Computed values

Stillinger-Weber (force field) predicts that CdZn2SSe2 (space group Cm) (remark: without LO-TO splitting) has a highest phonon wavenumber at q = 0 (without LO–TO splitting) of 432 cm^-1.

PET-OMAD-S (machine-learned potential) gives NbTaCN (space group R-3m) (remark: without LO-TO splitting) a highest phonon wavenumber at q = 0 (without LO–TO splitting) of 707 cm^-1.

SevenNet-l3i5 (machine-learned potential) predicts that Mn2SiGe (space group P2_1) (remark: without LO-TO splitting) has a highest phonon wavenumber at q = 0 (without LO–TO splitting) of 397 cm^-1.

PET-OMat-S (machine-learned potential) predicts that BaHfSbBi (space group R3m) (remark: without LO-TO splitting) has a highest phonon wavenumber at q = 0 (without LO–TO splitting) of 131 cm^-1.

SevenNet-l3i5+D3(BJ) (machine-learned potential) predicts that GaInS3 (space group R32) (remark: without LO-TO splitting) has a highest phonon wavenumber at q = 0 (without LO–TO splitting) of 342 cm^-1.

PET-OMat-S (machine-learned potential) gives Sn2GeSi (space group R3m) (remark: without LO-TO splitting) a highest phonon wavenumber at q = 0 (without LO–TO splitting) of 311 cm^-1.

PET-OMAD-S (machine-learned potential) predicts that CuAg (space group R-3m) (remark: without LO-TO splitting) has a highest phonon wavenumber at q = 0 (without LO–TO splitting) of 221 cm^-1.

PET-MAD-S 1.6+D3(BJ) (machine-learned potential) predicts that Ga6TeSe3S2 (space group Cm) (remark: without LO-TO splitting) has a highest phonon wavenumber at q = 0 (without LO–TO splitting) of 325 cm^-1.